Computed values

HSE06 run on lead tetraborate (No. 31) finished: calculated band gap = 5.61 eV
r2SCAN run on Sc3P2 (No. 62) finished: calculated band gap = 0.00 eV
r2SCAN run on W2OsB (No. 19), nonmagnetic calculation finished: calculated band gap = 0.00 eV
HSEsol run on Li4PbSnS4 (No. 156) finished: calculated band gap = 1.41 eV
r2SCAN run on Mg3Pd3Sn4 (No. 229) finished: calculated band gap = 0.00 eV
r2SCAN run on Li3EuCu5 (No. 155) finished: calculated band gap = 0.00 eV
r2SCAN run on Zr3Rh4Sn2 (No. 189) finished: calculated band gap = 0.00 eV
HSE06 run on BiSb2S2 (No. 12) finished: calculated band gap = 0.58 eV